Simulation summary

| crystal | system | functional | remark | ΔΦBn (doped − undoped) [eV] |
|---|---|---|---|---|
| N in place of Si at the interface of TiSi(001) on Si(111) | 0.49×10¹⁴ per cm² | DFT-r2SCAN | another sort of site lies lower; an idealized interface; this method failed its lab check | -0.04 |
| Zn in place of Ga at the interface of Pt(311) on GaN(10-10) | 2.02×10¹⁴ per cm² | DFT-HSE06 | this method puts another site lower; an idealized interface; the same calculation in r2SCAN failed its lab check on Si and Ge | 0.30 |